DFT results

Crystal & System & Method & Remark & Result \\
\hline
reaction Rh(C2H4)2(Cp)* → Rh(C2H4)2* + (Cp)* on Rh(111) precovered with 10.2 O per nm² & 1.57 nm² surface supercell & rev-vdW-DF2 & the barrier may be too high, as the path starts above the reactants' lowest state; DFT didn't follow the whole path & Rh–C distance in the transition state, breaking bond 2.13 Å; magnitude of the imaginary vibrational wavenumber at the saddle point, slab kept rigid 79 cm⁻¹; net QTAIM charge on the adsorbate in the transition state 0.67 e; zero-point energy contribution to the forward activation barrier -0.07 eV \\
reaction RhCl(CO)* → RhCl* + CO* on Si-terminated MnP-type RhSi(011) (axes b < a < c) precovered with 3.8 Cl per nm² & 1.58 nm² surface supercell & rev-vdW-DF2 & the barrier may be too high, as the path starts above the reactants' lowest state; the saddle has no imaginary mode on a rigid slab & Rh–C distance in the transition state, breaking bond 3.26 Å; net QTAIM charge on the adsorbate in the transition state -0.75 e; zero-point energy contribution to the forward activation barrier -0.02 eV \\